{"formula": "RuCs2Br6", "sg": "I4/mmm, #139", "xc": "r2SCAN+rVV10", "formation energy [eV/atom]": -1.2}
{"formula": "Ti6NiN4", "sg": "Cmcm, #63", "xc": "DFT-r2SCAN", "formation energy [eV/atom]": -1.6}